Simulation summary

* GaNaO2 (I-42d): r2SCAN meta-GGA calculated band gap 3.41 eV
* Au2Mg4Pd, thin film exposing the (0001) face, with a thickness of about 15 Å, orientation given in the ordered crystal's own axes: r2SCAN meta-GGA calculated band gap 0.00 eV
* Sr5CaZn4 (P4/mmm), (110) surface, 5.4 Å film: HSE06 hybrid DFT calculated band gap 0.00 eV
* (11-20) Co2InNi2Sb surface (P-6m2), film thickness 4.2 Å: HSE06 hybrid DFT (remark: not the ground state) calculated band gap 0.00 eV
* BrCoSe (C2/m), ultrathin sheet, 2-layer-thick film: HSE06 hybrid DFT calculated band gap 2.09 eV
* (111) L12 NbRh3 surface, film thickness 4.4 Å: DFT (PBEsol) calculated band gap 0.00 eV
* wolframite-type O4ScTa: HSE03 calculated band gap 5.57 eV
* OsRu2Pd4 (C2/m): HSE06 hybrid DFT calculated band gap 0.00 eV